Computed values

Q: What does r2SCAN on HSE06 geometries give for Hf on Al's site next to Mg on Al's site in θ-Al2O3 in C2/m (charge +1, spin 1/2, on the Al site with 6 O at a mean 1.93 Å and the Al site with 6 O at a mean 1.93 Å, about C1 symmetry, nucleus: O with 2 Al at 1.83 to 1.96 Å and 1 Mg at 2.08 Å, with the most spin) (remark: HSE06, which gave the structure, may spread the hole too far; in a test radical the isotropic part was over 25% off the all-electron value)?
A: The isotropic ¹⁷O hyperfine constant A_iso is -70.0 MHz and the ¹⁷O dipolar hyperfine coupling T (A∥ = a_iso + 2T) is -88.0 MHz.

Task: estimate the HSE06 hybrid DFT result for a complex of a substitutional Nb impurity at the Hf site and a substitutional Sr impurity at the Hf site in monoclinic hafnium oxide in P21/c (charge 0, spin 1/2, about C1 symmetry, nucleus: O with 2 Hf at 2.03 to 2.09 Å, 1 O at 2.08 Å and 1 Sr at 2.37 Å, with the most spin) (remark: this charge is never the stable one).
Answer: isotropic ¹⁷O hyperfine constant A_iso -54.6 MHz, ¹⁷O dipolar hyperfine coupling T (A∥ = a_iso + 2T) -88.9 MHz, ¹⁷O quadrupolar coupling constant C_Q -8.84 MHz, η 0.29, N↑ − N↓ in the atom's Voronoi cell 0.544 electrons and s contribution to the site's PAW-sphere spin magnetisation 0.010 electrons